formula, case, method, remark, solution energy (taking up rock-salt MgO and giving off monoclinic HfO2) [eV per Mg], vacuum-level offset of the doped film minus that of the undoped film (dopant-side face relative to the opposite face) [eV]
a free-standing (101) film of 6 cation layers cut from tetragonal (P42/nmc) HfO2, "indexed on a 3.6 × 3.6 × 5.2 Å cell, bare, doped with 1 Mg for Hf and 1 O vacancy per 45 Å² cell, dopants in the second cation layer", LDA on r2SCAN+rVV10 geometries, not checked against measurements; the doped film is only metastable, 0.591, -0.63